DFT results

| Crystal | Case | Theory | Remark | Deepest penetration of the chlorine projectile beneath the uppermost slab atom (negative if it stays above that atom) [Å] | Smallest projectile–W internuclear distance during the collision [Å] | max. recoil KE of any W slab atom [eV] |
|---|---|---|---|---|---|---|
| bare W(110) slab | one impact of a neutral 5 eV Cl atom, normal impact on a slab at 0 K, aimed 0.1 Å away from the topmost W, with a top W atom 0.10 Å off the incident axis and another W, 2.1 Å deep, 1.48 Å off it | r2SCAN molecular dynamics | one trajectory, not a mean | -1.69 | 1.68 | 2.60 |